DFT results

formula  space group  theory  result
monosodium cyanamide  Pbcm  DFT (r2SCAN)  mean Bader charge on sodium atoms 0.88 e; mean Bader charge on carbon atoms 1.73 e; mean Bader charge on nitrogen atoms -1.52 e; mean Bader charge on hydrogen atoms 0.43 e
SrMg2IrGa  P4/mmm  DFT (r2SCAN)  mean Bader charge on strontium atoms 1.29 e; mean Bader charge on magnesium atoms 1.32 e; mean Bader charge on iridium atoms -3.78 e; mean Bader charge on gallium atoms -0.16 e
ScGaSn2  P4/mmm  DFT (r2SCAN)  mean Bader charge on scandium atoms 1.45 e; mean Bader charge on gallium atoms -0.41 e; mean Bader charge on tin atoms -0.52 e
PdAuGe2  P21/m  DFT (r2SCAN)  mean Bader charge on palladium atoms -0.32 e; mean Bader charge on gold atoms -0.43 e; mean Bader charge on germanium atoms 0.37 e
Sc2Hf2Sn2C  I4/mmm  DFT (r2SCAN)  mean Bader charge on scandium atoms 1.53 e; mean Bader charge on hafnium atoms 1.38 e; mean Bader charge on tin atoms -1.77 e; mean Bader charge on carbon atoms -2.29 e
Cs2PbI4  C2/m  r2SCAN+rVV10  mean Bader charge on cesium atoms 0.82 e; mean Bader charge on lead atoms 1.02 e; mean Bader charge on iodine atoms -0.66 e
Ag2Au9Zn  P4/mmm  DFT (r2SCAN)  mean Bader charge on silver atoms 0.29 e; mean Bader charge on gold atoms -0.14 e; mean Bader charge on zinc atoms 0.72 e
Sr6Ge2ON  P21/c  r2SCAN+rVV10  mean Bader charge on strontium atoms 1.34 e; mean Bader charge on germanium atoms -2.22 e; mean Bader charge on oxygen atoms -1.56 e; mean Bader charge on nitrogen atoms -2.02 e
Y3Ga4Ge2  P-62m  DFT (r2SCAN)  mean Bader charge on yttrium atoms 1.54 e; mean Bader charge on gallium atoms -0.44 e; mean Bader charge on germanium atoms -1.44 e
CaAu2GaSn  P4/nmm  DFT (r2SCAN)  mean Bader charge on calcium atoms 1.48 e; mean Bader charge on gold atoms -1.07 e; mean Bader charge on gallium atoms 0.42 e; mean Bader charge on tin atoms 0.23 e
Ta4Nb2Zn3C3  C2/c  DFT (r2SCAN)  mean Bader charge on tantalum atoms 1.32 e; mean Bader charge on niobium atoms 1.28 e; mean Bader charge on zinc atoms -0.62 e; mean Bader charge on carbon atoms -2.00 e
K2PmDySe4  P2/m  r2SCAN+rVV10  mean Bader charge on potassium atoms 0.80 e; mean Bader charge on promethium atoms 1.88 e; mean Bader charge on dysprosium atoms 1.90 e; mean Bader charge on selenium atoms -1.34 e
Ti2Co2BiSb  Pm  DFT (r2SCAN)  mean Bader charge on titanium atoms 1.35 e; mean Bader charge on cobalt atoms -0.92 e; mean Bader charge on bismuth atoms -0.44 e; mean Bader charge on antimony atoms -0.43 e
BaPd3Zn2  P6/mmm  DFT (r2SCAN)  mean Bader charge on barium atoms 1.27 e; mean Bader charge on palladium atoms -0.58 e; mean Bader charge on zinc atoms 0.24 e
CsYbS2  P63/mmc  r2SCAN+rVV10  mean Bader charge on cesium atoms 0.78 e; mean Bader charge on ytterbium atoms 1.88 e; mean Bader charge on sulfur atoms -1.33 e
Sc5Ga6Al  Immm  DFT (r2SCAN)  mean Bader charge on scandium atoms 1.35 e; mean Bader charge on gallium atoms -1.13 e; mean Bader charge on aluminum atoms 0.06 e
FeNi4Pt3  Immm  DFT (r2SCAN)  mean Bader charge on iron atoms 0.91 e; mean Bader charge on nickel atoms 0.24 e; mean Bader charge on platinum atoms -0.63 e
RbSbF5  P1  DFT (r2SCAN)  mean Bader charge on rubidium atoms 0.93 e; mean Bader charge on antimony atoms 2.78 e; mean Bader charge on fluorine atoms -0.74 e
LuP5O14  C2/c  DFT (r2SCAN)  mean Bader charge on lutetium atoms 2.41 e; mean Bader charge on phosphorus atoms 3.88 e; mean Bader charge on oxygen atoms -1.56 e
C15H14O7  P21  r2SCAN+rVV10  mean Bader charge on carbon atoms 0.49 e; mean Bader charge on hydrogen atoms 0.07 e; mean Bader charge on oxygen atoms -1.18 e
K2HgSe  Fm-3m  r2SCAN+rVV10  mean Bader charge on potassium atoms 0.77 e; mean Bader charge on mercury atoms -0.20 e; mean Bader charge on selenium atoms -1.35 e
Ba8PdGa2  C2/m  r2SCAN+rVV10  mean Bader charge on barium atoms 0.68 e; mean Bader charge on palladium atoms -1.63 e; mean Bader charge on gallium atoms -1.91 e
CoNb4Te4  Pbam  r2SCAN+rVV10  mean Bader charge on cobalt atoms -1.06 e; mean Bader charge on niobium atoms 1.00 e; mean Bader charge on tellurium atoms -0.73 e
Cs3OsN3  P63/m  r2SCAN+rVV10  mean Bader charge on cesium atoms 0.80 e; mean Bader charge on osmium atoms 1.27 e; mean Bader charge on nitrogen atoms -1.22 e